{"compound": "ordered HfS0.25Se1.75", "space_group": "P3m1, #156", "system": "neutral selenium vacancy (V(Se)) (site 4 of 7), 36-atom cell, from the pure elements", "method": "DFT-LDA", "remark": "doubtful: it includes the strain energy of another functional's geometry", "defect formation energy [eV]": 3.43}